With r2SCAN, we obtain for trigonal copper indium sulfide (P3m1) a plasma frequency of 0.69 eV, a rms Fermi velocity of 1.85 ×10⁵ m/s, a resistivity times mean free path of 222 ×10⁻¹⁶ Ω m², a lowest plasma frequency of 0.62 eV, a highest plasma frequency of 0.73 eV and a resistivity times mean free path along best axis of 190 ×10⁻¹⁶ Ω m².
With r2SCAN, we obtain for Er2Ni12P7 (P-6) a plasma frequency of 1.91 eV, a rms Fermi velocity of 1.87 ×10⁵ m/s, a resistivity times mean free path of 28.6 ×10⁻¹⁶ Ω m², a lowest plasma frequency of 1.18 eV, a highest plasma frequency of 2.85 eV and a resistivity times mean free path along best axis of 14.0 ×10⁻¹⁶ Ω m².
With r2SCAN, we obtain for Mg3Rh4Sn (P4/mmm) a plasma frequency of 5.55 eV, a rms Fermi velocity of 7.42 ×10⁵ m/s, a resistivity times mean free path of 12.4 ×10⁻¹⁶ Ω m², a lowest plasma frequency of 5.29 eV, a highest plasma frequency of 5.67 eV and a resistivity times mean free path along best axis of 11.8 ×10⁻¹⁶ Ω m².
Calculations on tetragonal V₂Ir₃Ga (P4/mmm) with r2SCAN yield a plasma frequency of 4.11 eV, a rms Fermi velocity of 3.95 ×10⁵ m/s, a resistivity times mean free path of 13.8 ×10⁻¹⁶ Ω m², a lowest plasma frequency of 3.94 eV, a highest plasma frequency of 4.19 eV and a resistivity times mean free path along best axis of 13.2 ×10⁻¹⁶ Ω m².
Calculations on Ta2CrPt9 (P4/mmm) with r2SCAN yield a plasma frequency of 2.57 eV, a rms Fermi velocity of 3.79 ×10⁵ m/s, a resistivity times mean free path of 34.4 ×10⁻¹⁶ Ω m², a lowest plasma frequency of 2.10 eV, a highest plasma frequency of 2.78 eV and a resistivity times mean free path along best axis of 29.7 ×10⁻¹⁶ Ω m².
Calculations on monoclinic Ni₆RhGa (C2/m) with r2SCAN yield a plasma frequency of 4.74 eV, a rms Fermi velocity of 3.07 ×10⁵ m/s, a resistivity times mean free path of 9.59 ×10⁻¹⁶ Ω m², a lowest plasma frequency of 4.32 eV, a highest plasma frequency of 4.98 eV and a resistivity times mean free path along best axis of 8.49 ×10⁻¹⁶ Ω m².
Calculations on cubic CaLaMgAl (F4̄3m) with r2SCAN yield a plasma frequency of 2.71 eV, a rms Fermi velocity of 4.44 ×10⁵ m/s and a resistivity times mean free path of 32.2 ×10⁻¹⁶ Ω m².
Calculations on orthorhombic Sr₂Pt₄Zn₅ (Fmmm) with r2SCAN yield a plasma frequency of 3.80 eV, a rms Fermi velocity of 7.09 ×10⁵ m/s, a resistivity times mean free path of 25.7 ×10⁻¹⁶ Ω m², a lowest plasma frequency of 2.08 eV, a highest plasma frequency of 5.57 eV and a resistivity times mean free path along best axis of 12.9 ×10⁻¹⁶ Ω m².